DFT results

compound & case & method & remark & result \\
\hline
amorphous Y2O3 & interstitial C, mean over sites & HSE06 hybrid DFT & this method missed its lab check; a learned potential made the glass; often inside a band & vertical transition level (+2 → +3) relative to the valence band maximum -0.37 eV; energy separation from the vertical +2 → +3 level up to the conduction band edge 5.53 eV; vertical transition level (+1 → 0) relative to the valence band maximum 5.21 eV; energy separation from the vertical +1 → 0 level up to the conduction band edge -0.09 eV \\
amorphous Si32.5B9.2O17.5N40.8 & - & r2SCAN+rVV10 & a learned potential made the glass & harmonic lattice specific heat CV at 500 K 1.00 J g⁻¹ K⁻¹; harmonic lattice specific heat CV at 600 K 1.08 J g⁻¹ K⁻¹ \\
amorphous Si4N2O5 & point defect O_i, mean over sites, Fermi level at the valence band's top, against O2 molecules & r2SCAN meta-GGA & the same calculation in HSE06 failed its lab check in oxides; a learned potential made the glass & ΔHf of the defect, charge state +1 -0.37 eV; ΔHf of the defect, charge state 0 -0.39 eV; ΔHf of the defect, charge state -1 1.59 eV; ΔHf of the defect, charge state -2 3.34 eV \\
amorphous FeSi (atomic ratio Fe:Si = 65:35) & - & r2SCAN meta-GGA & a learned potential made the glass; this method failed its lab check & vibrational contribution to the thermal conductivity at 300 K 0.88 W/(m K) \\
amorphous GeAsSe (atomic ratio Ge:As:Se = 27:38:35) & - & r2SCAN+rVV10 & a learned potential made the glass; its conductivities tend to be high & Cahill–Pohl κ_min at 300 K 0.34 W/(m K); glass-limit thermal conductivity from Cahill's formula for T ≫ ΘD 0.35 W/(m K); longitudinal sound speed cL 2.66 km s⁻¹; transverse sound velocity 1.49 km s⁻¹ \\
amorphous Sb19As11Te70 & - & r2SCAN with HSE06's shift & a learned potential made the glass & refractive index at 1550 nm 5.044 \\
amorphous Si20.8Al18.4O43.7N17 & - & r2SCAN+rVV10 & a learned potential made the glass & density 2.855 g/cm3; Young's modulus of elasticity 147.896 GPa; average coordination number of the cations 4.138; avg. bond length 1.748 angstrom; ΔEf -2.471 eV/atom \\
amorphous AsS (atomic ratio As:S = 42:58) & - & r2SCAN with HSE06's shift & a learned potential made the glass & refractive index at 1550 nm 2.474 \\
amorphous Si23As17Te60 & - & r2SCAN+rVV10 & a learned potential made the glass & average As Born effective charge Z* 0.32 e; average Si Born effective charge Z* 1.76 e; average Te Born effective charge Z* -0.76 e \\
amorphous Al17.1Y11.4Si9.5O61.9 & - & r2SCAN+rVV10 & a learned potential made the glass; this method failed its lab check; its conductivities tend to be low & Allen–Feldman κ at 100 K 0.432 W/(m K); Allen–Feldman κ at 150 K 0.615 W/(m K); Allen–Feldman κ at 200 K 0.745 W/(m K); Allen–Feldman κ at 250 K 0.838 W/(m K); Allen–Feldman κ at 400 K 0.993 W/(m K); Allen–Feldman κ at 500 K 1.04 W/(m K) \\
amorphous Y50Ti26Al24 oxide & - & r2SCAN meta-GGA & a learned potential made the glass & static dielectric constant 18.400 \\
amorphous La2Hf2O7 & point defect Cl_O, mean over sites, Fermi level at the valence band's top, against Cl2 molecules and O2 molecules & r2SCAN meta-GGA & the same calculation in HSE06 failed its lab check; a learned potential made the glass & ΔHf of the defect, charge state +1 -0.72 eV; ΔHf of the defect, charge state 0 3.04 eV; ΔHf of the defect, charge state -1 6.92 eV \\